Computed values

| Formula | Case | Functional | Remark | a_iso(⁸⁷Sr) [MHz] | b(⁸⁷Sr) (hyperfine convention A∥ = a + 2b) [MHz] |
|---|---|---|---|---|---|
| baddeleyite (zirconium oxide) | Sr substitutional on Zr next to a C substitutional on O (Sr(Zr)–C(O)), charge +1, spin 1/2, on the O site with 3 Zr at a mean 2.09 Å, about C1 symmetry, nucleus: Sr with 6 O at 2.31 to 2.44 Å and 1 C at 2.54 Å, part of the defect, 2.54 Å from the atom with the most spin | HSE06 | this charge is never the stable one; the isotropic part lacks core polarization | 2.30 | -0.96 |